With RPBE, we obtain for Mo2S3 (space group P21/m) a spin moment of Mo of 0.00 μB. Calculations on molybdenum tribromide (space group Pmmn, orthorhombic) with rVV10 yield a spin moment of Mo of 1.63 μB.